First-principles data

Pd2S3 (space group Pmmn), neutral Pd vacancy, 30-atom cell, Pd-rich
functional: vdW-DF2
remark: doubtful: it includes the strain energy of another functional's geometry
E_f: 0.6 eV

tetragonal Pt₆PdSn (space group P4/mmm), neutral vacant Pd site (Va_Pd), 32-atom cell, from the pure elements
functional: r²SCAN+SOC
remark: doubtful: it includes the strain energy of another functional's geometry
E_f: 0.9 eV

orthorhombic La₂RhSn₄(010) slab (space group Amm2), 6.9 Å film
functional: HSE06
remark: doubtful: the cell's symmetry or starting geometry may have kept it from a lower structure
vacuum work function: 3.8 eV

monoclinic ordered ZrW₀.₅Mo₀.₅Cr (space group C2/m)
functional: LDA
near-Fermi-level density of states (DOS, window half-width ≈ 0.4 eV): 0.742 states/eV per atom

monoclinic K₂Cd₂F₂BrCl₃ (space group Pm)
functional: HSE06
calculated VBM–CBM gap: 4.8 eV

tetragonal Au₅Cu₄Ge(110) slab (space group P4/mmm), 6.6 Å film
functional: BEEF-vdW
remark: doubtful
near-Fermi-level density of states (DOS, window half-width ≈ 0.2 eV): 0.338 states/eV per atom

CaMg2S3 (space group Immm), (010) surface, 8.1 Å film
functional: HISS
calculated VBM–CBM gap: 4.6 eV

orthorhombic CaO₃ (space group Aea2)
functional: r²SCAN+D4
hole eff. mass (directional harmonic avg.): 2.030 m0

FeGe2 (space group I4/mcm), Re substituting for Ge, 1 in 16
functional: r2SCAN
substitution energy: 1.2 eV

hexagonal CaPd₂Ga₃ (space group P6/mmm), Ta incorporated on the Ca sublattice (Ta_Ca), 1 in 6
functional: r2SCAN
mean dopant-site bond length (CN = 18): 3.198 Å
per-atom volume change ΔV/V_0: -3.187 %

monoclinic NaGaAs(001) slab (space group C2/m), 21.3 Å film
functional: PBEsol
ionization potential (IP): 2.9 eV

Fe2CoPt (space group I-4m2), (100) surface, 3.6 Å film
functional: PBEsol
mean nearest-neighbour (NN) spacing: 2.368 Å
geometric slab thickness excluding atomic radii: 1.970 Å
min. internuclear distance: 2.325 Å

RuWPt4Al8 (space group C2/m)
functional: OFR2
near-Fermi-level density of states (DOS, window half-width ≈ 0.4 eV): 0.476 states/eV per atom
alloy formation enthalpy from the R3̄m parent compounds RuPt₂Al₄ and WPt₂Al₄: 7.019 meV/atom

tetragonal SrTiPt₂Al (space group I4̄m2), neutral vacant Sr site (Va_Sr), 25-atom cell
functional: HSE06
near-Fermi-level density of states (DOS, window half-width ≈ 0.4 eV): 0.684 states/eV per atom

orthorhombic LaRu₂AlO₆(110) slab (space group Pmn2₁), 8.9 Å film
functional: PBEsol
near-Fermi-level density of states (DOS, window half-width ≈ 0.2 eV): 0.497 states/eV per atom

tetragonal ordered Cs₀.₇₅Rb₀.₂₅BaAs₀.₅Sb₀.₅ (space group I4mm)
functional: PET-OMat-S (machine-learned potential)
volume per atom: 50 Å³ per atom

trigonal Fe₃Co₃Ni₄ (space group P3m1)
functional: LDA
near-Fermi-level density of states (DOS, window half-width ≈ 0.4 eV): 1.375 states/eV per atom
spin polarisation in the vicinity of the Fermi level: -18.91 %
largest single-site spin moment (m_max): 2.110 Bohr magnetons

orthorhombic Sc₂Ti₃Mn₃P₄ (space group Pmm2)
functional: r²SCAN+rVV10
remark: doubtful
calculated VBM–CBM gap: 0.0 eV

tetragonal RhZn₈(100) slab (space group I4/mmm), 8.2 Å film
functional: r2SCAN
vacuum work function: 3.9 eV

SrGa2Al (space group Pnma)
functional: TASK
near-Fermi-level density of states (DOS, window half-width ≈ 0.4 eV): 0.244 states/eV per atom

monoclinic Ta₃NbC(110) slab (space group C2/m), 9.4 Å film
functional: HSE06
calculated VBM–CBM gap: 0.0 eV

monoclinic FrNa₂Li₂CuP₂ (space group C2/m)
functional: HSE06
mean interatomic distance between copper and its 2 nearest neighbouring atoms: 2.227 Å
mean interatomic distance between lithium and its 2 nearest neighbouring atoms: 2.403 Å

tetragonal TiNbMnRu (space group P4mm)
functional: r2SCAN
near-Fermi-level density of states (DOS, window half-width ≈ 0.4 eV): 0.322 states/eV per atom

tetragonal RuCu₂Al₃ (space group P4/mmm), neutral C at an interstitial site (Cᵢ), 24-atom cell
functional: r²SCAN+SOC
near-Fermi-level density of states (DOS, window half-width ≈ 0.4 eV): 0.212 states/eV per atom